Compound	Space group	System	Theory	Result	experimental value
kesterite Ag2ZnGeS4	-	-	r2SCANh	enthalpy of formation -0.52 eV/atom	Ag2ZnGeS4 (phase not stated): formation enthalpy -448.9 kJ/mol (298.15 K, from equilibrium with GeS, Ge and ZnS, extrapolated from about 500 K, EMF of galvanic cells)
rhombohedral Bi2Te3	R-3m	temperature: 600, bands: hse06, carriers: holes, doping: 19	r2SCAN's bands fitted to HSE06's (with spin-orbit coupling)	E_g of the adopted band structure in HSE06 with spin-orbit interaction 0.16 eV	-
SiBrCl2	C2/m	-	r²SCAN	enthalpy of formation -1.17 eV/atom	-
BeO	Fm-3m	(331)-oriented surface	r²SCAN	surface energy γ 0.26 J/m²	-